orthorhombic N2OTi2 [Cmc2_1], -3% uniaxial strain along [100] by PBE → longest distance from N to its first shell of neighbours 1.926 Å, mean transverse strain 1.286 %